First-principles data

At the SCAN level, tetragonal GeSiO₄ (P4̄2₁m, No. 113) (-0.8% isotropic strain within the (001) plane) shows a theoretical energy gap of 3.82 eV.